{"compound": "sigma-5 (310)[001] symmetric tilt grain boundary in fcc Cu with Sb impurity", "system": "Γ = 1/0.81 atoms/nm²", "method": "r2SCAN meta-GGA", "remark": "not checked against measurements", "segregation energy to the free surface, referenced to a substitutional solute in bulk Cu, without solute migration to another surface site after cleavage (negative favours segregation) [eV]": -1.90}